- fluorite-type MgF2 (Fm-3m): PBEsol ΔE relative to the rutile structure 137.1 meV per atom